Computed values

1. N on O's site near the interface of amorphous HfO2 on amorphous In3GaZn2O8, 2.6 Å into the amorphous In3GaZn2O8 from interface 1, at a site bonded to 3 In + 1 Zn: DFT-r2SCAN (remark: one site in one model; shallow levels aren't counted; includes a wider rearrangement of the stack; a more oxidized form may be more stable; its depth differs with its charge) thermodynamically stable charge state with EF at the valence band maximum of amorphous In3GaZn2O8 5 e, stable defect charge for the Fermi level at the bottom of the conduction band of amorphous In3GaZn2O8 -1 e
2. interstitial O near the interface of amorphous Al2O3 on amorphous In3GaZn2O8, 5.6 Å into the amorphous Al2O3 from interface 1, bonded to 1 Al + 1 O at charge 0, bonded to 3 Al at charge -2: DFT-HSE06 (remark: one site in one model; shallow levels aren't counted) thermodynamically stable charge state with EF at the valence band maximum of amorphous In3GaZn2O8 0.00 e, stable defect charge for the Fermi level at the bottom of the conduction band of amorphous In3GaZn2O8 -2 e